DFT results

rutile SnO2 (P42/mnm), started as rutile | PBE | formation energy per atom -1.61 eV per atom; vs measured: formation enthalpy -138.8 kcal/mol (rutile)
Sc3Ga2N5 (C2/m) | PBEsol | formation energy per atom -1.28 eV per atom
Mn₇PtPd₆ (P4/mmm) | PBEsol (remark: doubtful) | formation energy per atom -0.13 eV per atom
ZrSiC2 (P63mc) | r2SCAN (remark: doubtful: it includes the strain energy of another functional's geometry) | formation energy per atom -0.14 eV per atom
ordered Hf₀.₅Zr₀.₅C (R3̄m) | LDA (remark: doubtful: it includes the strain energy of another functional's geometry) | formation energy per atom -0.96 eV per atom
YPt2Si2 (P4/nmm) | MACE-MPA-0 (machine-learned potential) | formation energy per atom -1.10 eV per atom
NbTe4 (P4/mcc) | TPSS (remark: doubtful: it includes the strain energy of another functional's geometry) | formation energy per atom -0.35 eV per atom
ordered In₀.₂Ga₀.₄Al₀.₄Sb (Imm2) | SevenNet-l3i5 (machine-learned potential) | formation energy per atom -0.14 eV per atom
EuZrO₂Cl₂ (P4mm) | r2SCAN (remark: doubtful: it includes the strain energy of another functional's geometry) | formation energy per atom -3.04 eV per atom
Hf₂Ni (I4/mcm) | PET-OMat-S (machine-learned potential) | formation energy per atom -0.33 eV per atom
ordered Hf₀.₂₅Ti₀.₇₅O₂ (P4̄2m) | SevenNet-l3i5 (machine-learned potential) | formation energy per atom -3.06 eV per atom
ordered Cd₀.₅Mg₀.₂₅Zn₀.₂₅S (P222₁) | PBE+D3 | formation energy per atom -0.97 eV per atom
Co₂OS (P3m1) | PBE (remark: doubtful: it includes the strain energy of another functional's geometry) | formation energy per atom -0.47 eV per atom
WTiGe₂Si₂ (P4mm) | MACE-MPA-0 (machine-learned potential) | formation energy per atom -0.23 eV per atom
ScAl2Sb3 (P-6m2) | PBEsol | formation energy per atom -0.24 eV per atom
BiSbS₃ (Cm) | PBE+D3(BJ) | formation energy per atom -0.37 eV per atom